With a learned potential (on structures that it relaxed and DFT didn't), we obtain for trigonal Pd9B (P-31m) (ion: H, by: interstitial, directions: 3) a ML-potential 3D percolation barrier for interstitial H migration of 0.28 eV.